Computed values

beta-calcium nitride was studied in HSE06 + SOC, where its undoped Seebeck coefficient (a, 900 K) equals -745 μV/K and its undoped Seebeck coefficient (c, 900 K) equals -784 μV/K.
intermetallic ScIrGa5 (P4/mmm) was studied in r2SCAN, where its quadrupole coupling size (Ir) equals 122 MHz and its highest NQR line (Ir) equals 60.9 MHz.